formula; space group; case; method; remark; result
(110)-oriented ZnF2 surface; -; reaction Zn* + 2 F* + H2(g) → Zn vacancy + ZnHF(g) + HF(g) at a top Zn atom (originally bonded to 5 F), in-plane supercell area: 1.65 nm2; RPBE//r2SCAN+rVV10; r2SCAN+rVV10 missed its lab check on which materials etch; overall reaction energy per atom removed 2.00 eV
180° domain wall on the (100) plane of Pca2_1 Hf0.75Zr0.25O2; -; with the tetragonal pattern kept and the polar layers shifted by half a cell, cations ordered with one Zr in each 12-atom cell; GGA-PBEsol; not checked against measurements; "γ_DW 424.1 mJ/m²; energy barrier for collective wall migration by one step (O remains in its cation tetrahedron) 7.7 mJ/m²; ΔP across the wall (O staying in its cation tetrahedron) 108.8 μC/cm2"
clean (0001)-oriented β-Si3N4 surface; -; etch step CH3F(g) → CH3 (on 1 N) + F (on 1 Si) (CH3F breaking its C-F bond), lateral cell size: 1.50 nm²; transition-state theory on HSE06-D3(BJ)//r2SCAN+rVV10; "not checked against measurements; a lower path may exist; the surface is metastable, as it has a lower form"; "log10 of the forward rate per vacant site (s⁻¹) from the gas at a reactant partial pressure of 1 Torr and 250 °C 4.3; log10 of the forward rate per vacant site (s⁻¹) from the gas at a reactant partial pressure of 1 Torr and 600 °C 3.6; common logarithm of the rate coefficient in s⁻¹ for crossing the barrier from the adsorbed state at 25 °C -0.6; common logarithm of the rate coefficient in s⁻¹ for crossing the barrier from the adsorbed state at 250 °C 5.0; common logarithm of the rate coefficient in s⁻¹ for crossing the barrier from the adsorbed state at 600 °C 8.1"
hexagonal lanthanum oxide; -; vacancy–germanium complex (Vac_La–Ge_La), minimum-energy configuration at every charge state; r²SCAN; not checked against measurements; "algebraically smallest eigenvalue of P_ij, the elastic dipole tensor, in the -2 charge state with E_F at the valence-band edge (positive if the crystal expands) -7.6 eV; intermediate principal component of the defect elastic dipole in charge state -2, Fermi energy at the valence-band maximum, positive for a defect that expands the host -3.1 eV; maximum principal elastic dipole, charge -2, E_F − E_VBM = 0 (positive for expansion) 1.1 eV"
5-atom Sn cluster on hydroxylated α-Al2O3(0001), with 15.3 bridging OH per nm²; -; lowest total energy among the structures sampled, no cluster-surface reaction; r2SCAN+rVV10; this method missed its lab check; "energy released per atom when isolated adatoms aggregate into the cluster (positive if exothermic) 1.33 eV; cluster binding energy per atom with respect to atoms in vacuum (> 0 if bound) 2.70 eV; dissociation energy into adsorbed 3-atom and 2-atom clusters 2.74 eV"
low-density amorphous InGaZnO4 (5.53 g/cm³); -; "O atom (bonded to 2 In and 1 Ga; 2.56 Å from the defect) at interstitial H (charge +1; as a hydroxyl; nearest metals Zn at 2.3 Å, Zn at 2.4 Å, In at 2.5 Å, Ga at 2.7 Å and Ga at 3.4 Å)"; LAK on r2SCAN geometries; "such values missed their lab check; a learned potential made the glass"; ¹⁷O quadrupole coupling C_Q (eQV_zz/h) 4.11 MHz
thermal ALD of RhSi on Si-terminated MnP-type RhSi(011) (axes b < a < c) from [RhCl(CO)2]2, then SiH2I2; -; doses: 10 Pa for 2 s then 100 Pa for 10 s, with 5 s purges; a mean-field microkinetic model on rev-vdW-DF2 (worse than guessing on published processes); "this model missed its lab check; growth from the precursor alone may be false; the model has no sink for the precursor's carbon, so any that stays limits growth; saturation is unsure, as dense layers rebuild the surface; no growth of RhSi, with solid C favoured; that may be false, as this functional puts deposition too far uphill; not yet steady"; "net number of Rh atoms deposited per unit area per cycle at 100 °C 0.029 atoms/nm²; net number of Si atoms deposited per unit area per cycle at 100 °C 0.00 atoms/nm²"
bare Ru(0001) versus amorphous Si3N4 with 4.3 F and 4.3 NH per nm²; -; "initial uptake of tricarbonyl(trimethylenemethane)ruthenium after the inhibitor (dimethylamino)trimethylsilane (100 Pa; a layer with a one-molecule gap in each cell wherever it stays), under 10 Pa of precursor"; transition-state theory on r2SCAN+rVV10 (no better than guessing on published processes); "this method missed its lab check on sticking probabilities; first steps on ideal surfaces, not a film's selectivity; one patch of a glass that a learned potential made; the slab has a lower form; this approach missed its lab check on selectivity; uptake on Ru(0001) may be too high; uptake on fluorinated Si3N4 may be too low"; log10 of the uptake rate on Ru(0001) over that on fluorinated Si3N4 (150 °C) 15.0
the gas-phase dissociation SiCpH2 → SiCpH + H; -; -; PBE0-D3(BJ)//ωB97X-D3(BJ); not checked against measurements; BDE at 0 K 2.18 eV
the reaction Ru(cymene)(chd)* + O* → Ru(chd)* + cyclo[C(CH(CH3)2)CH(O)CHC(CH3)CHCH]* on Ru(0001); -; chd: 1,3-cyclohexadiene, cymene: p-cymene; rev-vdW-DF2; this method puts whole depositions too far uphill; reaction energy with each species adsorbed separately -1.17 eV
Σ59 (553)[1-10] symmetric tilt grain boundary in CsCl-type RhAl; -; -; LAK + Landauer transport; the same calculation in r2SCAN missed its lab check on pure metals' clean boundaries; "RA 4.21 fΩ m²; ⟨R⟩, average electron reflection probability 63.1 %; Landauer conductance per unit area 0.1498 ×10¹⁵ S/m²"
gas-phase reaction La(OMe)3 → LaH(OMe)2 + HCHO; -; -; PBE0-D3(BJ); -; "magnitude of the imaginary vibrational frequency at the first-order saddle point 163 cm-1; d(C-H) of the breaking bond in the transition state 2.916 Å; d(La-O) of the breaking bond in the transition state 2.655 Å; forming La-H bond length in the transition state 2.215 Å"
ordered Hf0.5Zr0.5O2; Pc; hydrogen–silicon complex (H_i–Si_Hf), atomically ordered alloy, global-minimum geometry for each charge state q; DD-r2SCAN; not checked against measurements; "algebraically smallest eigenvalue of P_ij, the elastic dipole tensor, in the -1 charge state with E_F at the valence-band edge (positive if the crystal expands) 9.2 eV; intermediate principal component of the defect elastic dipole in charge state -1, Fermi energy at the valence-band maximum, positive for a defect that expands the host 9.6 eV; maximum principal elastic dipole, charge -1, E_F − E_VBM = 0 (positive for expansion) 13.7 eV"
(Be, Ge)-codoped w-AlN with Be on 8.33% and Ge on 8.33% of cation sites; -; unstressed single-domain crystal, disorder represented by a single Al40Be4Ge4N48 quasirandom cell; r²SCAN; not checked against measurements; "piezoelectric stress constant e33 1.34 C/m2; piezoelectric stress constant e31 -0.52 C/m2; piezoelectric stress constant e15 -0.25 C/m2; e31,f piezoelectric coefficient of a substrate-clamped film -0.88 C/m2"
CaNi2As2; I4/mmm; r2SCAN structure; PBEsol + Boltzmann transport with a constant mean free path; not checked against measurements; "[ρ(B) − ρ(0)]/ρ(0) (orbital, B ⊥ J, mean of three axes, Bλ = 100 T nm) 0.78 %; [ρ(B) − ρ(0)]/ρ(0) (orbital, B ⊥ J, mean of three axes, Bλ = 1000 T nm) 23 %; three-axis-averaged longitudinal orbital magnetoresistance at Bλ = 100 T·nm 0.20 %; three-axis-averaged longitudinal orbital magnetoresistance at Bλ = 1000 T·nm 6.8 %"
the gas-phase reaction CH3CH(CH3)NHCCH → CH3CHCH2 + CHCNH2; -; -; r2SCAN+rVV10//PBE0-D3(BJ); not checked against measurements; enthalpy of reaction at 298 K 85.8 kJ/mol
transition state for the gas-phase ligand-exchange reaction RhCl(PF3)2 + Al(CH3)3 → Rh(CH3)(PF3)2 + Al(CH3)2Cl; -; step 1 of the 2-step singlet mechanism; ωB97X-D3(BJ); -; "modulus of the imaginary frequency ω‡ 44 cm-1; additional inter-reactant Rh–Al bond distance 2.42 Å; order of the additional rhodium-aluminum bond between the two reacting species from Mayer analysis 0.52; total Hirshfeld charge of the reactant 1 fragment 0.02 e"
dissociative attachment process e + HfCl(OH) → Cl⁻ + Hf(OH) in the gas phase; -; -; ωB97M-V//ωB97X-D3(BJ); "not checked against measurements; the spin-orbit correction may lower a closed shell slightly too much"; reaction threshold energy from thermochemistry at 0 K 1.62 eV
NaAlSi; P4/nmm; r2SCAN structure; r²SCAN; -; Fermi velocity averaged over the Fermi surface 4.60 ×10⁵ m/s
clean (110) surface of molybdenum; -; "MoCl5 adsorbed on a full inhibitor layer of diethyl sulfide (bound by Et2S → C2H5S* + C2H5*; 2.6 per nm²), 1.54 nm² periodic slab model"; transition-state theory on optB88-vdW//r2SCAN+rVV10; "not checked against measurements; the inhibitors move aside, over an unknown barrier; with estimated vibrations"; "Arrhenius desorption activation energy of the intact molecule at 400 °C 4.18 eV; base-10 logarithm of the rate constant for desorption of the intact molecule in s⁻¹ at 250 °C -22.3; base-10 logarithm of the rate constant for desorption of the intact molecule in s⁻¹ at 400 °C -13.3; base-10 logarithm of the rate constant for desorption of the intact molecule in s⁻¹ at 550 °C -7.6"
bare NiSi(010), in the setting Pnma, whose b is the shortest axis; -; "surface Si atom (bonded to 4 Ni and Si, and to Br of the adsorbate; 0.1 Å above the adsorbate-free surface's top heavy atom) beside reacted SiBr4 (split into Br3Si (on Ni and Si) and Br (on Si)), coverage 0.89 per nm²"; PBEsol ΔSCF on r2SCAN+rVV10 geometries; "its lab check passed, but had no case like this; the thin slab distorts; the surface is metastable, as it has a lower form; other products may be lower"; "binding energy of the Si 2p3/2 photoemission line (zero at the Fermi level, calibrated using one measured line) 99.95 eV; Si 2p3/2 binding energy shift relative to the substrate peak 0.18 eV"
the gas-phase dissociative ionization e⁻ + CF3OCHF2 → CF3OCF2⁺ + H + 2 e⁻; -; parent molecule: difluoromethyl trifluoromethyl ether; B2GP-PLYP-D3(BJ)//ωB97X-D3(BJ); this method's mean absolute error is over its lab check's limit; reaction threshold energy from thermochemistry at 0 K 12.50 eV
amorphous In-Zn oxide (In:Zn = 1:3); -; "O atom (bonded to 4 Zn; 3.34 Å from the defect) at an O vacancy (charge 0; the missing O was bonded to 4 Zn; nearest metals Zn at 1.5 Å, Zn at 1.9 Å, Zn at 2.2 Å, Zn at 2.3 Å and Zn at 3.3 Å)"; LAK on r2SCAN geometries; "such values missed their lab check; a learned potential made the glass; includes a lasting rearrangement of the glass"; ¹⁷O quadrupole coupling C_Q (eQV_zz/h) 0.98 MHz
3C-silicon carbide; -; hydrogen–hydrogen complex (H_i–H_i), minimum-energy configuration at every charge state; DD-r2SCAN; not checked against measurements; "minimum principal component of the elastic dipole tensor for q = 0 (positive = expansive) 7.5 eV; intermediate principal elastic dipole component, charge 0 (sign convention: positive = expansive) 8.3 eV; P_1 in the 0 charge state (elastic dipole principal values ordered P_1 ≥ P_2 ≥ P_3, positive for dilatation of the crystal) 20.4 eV"